| Crystal | Space group | Case | Theory | Remark | Result |
|---|---|---|---|---|---|
| Hf2PtSe6 | R-3 | - | r2SCAN+D3(BJ) | - | lowest ω_opt(Γ) (< 0 if imaginary) 37.19 cm-1 |
| Sr3ZnN2O | P4/mmm | - | PBEsol | - | lowest ω_opt(Γ) (< 0 if imaginary) 86.07 cm-1 |
| Cu2 P2 Zr1 | No. 164 | - | SOGGA11 | - | lowest ω_opt(Γ) (< 0 if imaginary) 111.5 cm-1 |
| Al4 Ni1 Pt1 Rh2 | No. 166 | - | HSE06 | - | lowest ω_opt(Γ) (< 0 if imaginary) 90.90 cm-1 |
| NaRuF6 | R-3 | +1% biaxial strain in the (0001) plane, other dimensions held | PET-OMat-S (machine-learned potential) | doubtful: it relaxed to a cell whose proportions differ from the given one's by over 8% | lowest ω_opt(Γ) (< 0 if imaginary) 44.24 cm-1 |
| Co1 Ga1 La2 Sb1 | No. 123 | - | MACE-MPA-0 (machine-learned potential) | - | lowest ω_opt(Γ) (< 0 if imaginary) 36.73 cm-1 |
| As3 In8 P1 Sb4 | No. 160 | - | PBEsol | metallic, and in good metals electrons carry most of the heat; the lattice part leaves out scattering by electrons, so may be too high | lowest ω_opt(Γ) (< 0 if imaginary) 19.28 cm-1; average lattice thermal conductivity at room temperature 6.789 W/(m·K); lattice thermal conductivity κ⊥ (normal to c) at room temperature 7.240 W/(m·K); c-axis κ_lat at room temperature 5.885 W/(m·K); orientation-averaged phonon thermal conductivity at room temperature for isotopically pure material 6.807 W/(m·K) |
| B19 TiPd | Pmma | +1.12% shear strain between [001] and [100] | PBEsol | - | lowest ω_opt(Γ) (< 0 if imaginary) 78.17 cm-1 |
| Ca1 S1 Se1 Sr1 | No. 160 | - | r2SCAN | - | lowest ω_opt(Γ) (< 0 if imaginary) 120.4 cm-1; average lattice thermal conductivity at room temperature 6.667 W/(m·K); lattice thermal conductivity κ⊥ (normal to c) at room temperature 6.880 W/(m·K); c-axis κ_lat at room temperature 6.240 W/(m·K); orientation-averaged phonon thermal conductivity at room temperature for isotopically pure material 6.857 W/(m·K) |
| Hf1 In6 Mg2 Zr3 | No. 107 | - | PET-OMAD-S (machine-learned potential) | - | lowest ω_opt(Γ) (< 0 if imaginary) 48.33 cm-1 |
| Al6 As4 Ga1 P3 | No. 160 | - | PBEsol | - | lowest ω_opt(Γ) (< 0 if imaginary) 42.09 cm-1 |
| calcium thioaluminate | No. 166 | - | r2SCAN+D3(BJ) | - | lowest ω_opt(Γ) (< 0 if imaginary) 58.59 cm-1 |